First-principles data

According to DFT (LDA), a sheet of PbCl2 (on the lattice of PbBr2) has an electron affinity (EA) of 4.59 eV.
At the DFT (PBEsol) level, an isolated sheet of BiCl4K (using the AgBiCl4 cell parameters) shows an electron affinity (EA) of 4.70 eV.
According to HSE06@PBE, an isolated sheet of BiGeSbTe4 has an electron affinity (EA) of 4.00 eV.
According to DFT (PBEsol), an isolated sheet of S5SeTi3 (using the Hf3SeS5 cell parameters) (remark: doubtful) has an electron affinity (EA) of 5.64 eV.